Computed values

- AuZn3 [P-6m2]: PBEsol density of electronic states g(E) within roughly 0.2 eV on either side of the Fermi level 0.216 states/eV per atom
- WSeTe [P-3m1]: rev-vdW-DF2 E_form -0.3 eV atom⁻¹